First-principles data

[rigid-ion Morse (force field)] rutile SnO2 (P42/mnm): total-energy difference E − E_R32 = -617.0 meV per atom